We ran DFT (r2SCAN) on SrPdF4 [I4/mcm] and found that its one-dimensional rms displacement of Sr atoms at 298 K is 0.094 Å, its one-dimensional rms displacement of Pd atoms at 298 K is 0.087 Å and its one-dimensional rms displacement of F atoms at 298 K is 0.118 Å.
We ran r2SCAN+U on CoVO4 [Cmcm] and found that its one-dimensional rms displacement of Co atoms at 298 K is 0.055 Å, its one-dimensional rms displacement of V atoms at 298 K is 0.058 Å and its one-dimensional rms displacement of O atoms at 298 K is 0.074 Å.
We ran DFT (r2SCAN) on Rb2Gd4Cu4S9 [C2/m] and found that its one-dimensional rms displacement of Rb atoms at 298 K is 0.124 Å, its one-dimensional rms displacement of Gd atoms at 298 K is 0.084 Å, its one-dimensional rms displacement of Cu atoms at 298 K is 0.130 Å and its one-dimensional rms displacement of S atoms at 298 K is 0.091 Å.
When CuMnZrS4 [Imma] is calculated with DFT (r2SCAN), the one-dimensional rms displacement of Cu atoms at 298 K is 0.112 Å, the one-dimensional rms displacement of Mn atoms at 298 K is 0.095 Å, the one-dimensional rms displacement of Zr atoms at 298 K is 0.107 Å and the one-dimensional rms displacement of S atoms at 298 K is 0.100 Å.